Calculated properties

Compound	Symmetry	Method	Magnetocrystalline anisotropy energy per unit volume [MJ/m³]	Magneto-crystalline anisotropy energy E_MCA [meV per magnetic atom]
Fe2Co3Ir4	C2/m	r²SCAN+SOC	0.095	0.014
MgFe2	P63/mmc	r²SCAN+SOC	0.011	0.0015
Sr2Fe2O5	Fmmm	r²SCAN+SOC	0.079	0.030
Cr5Al	Cmmm	r²SCAN+SOC	0.0013	0.0001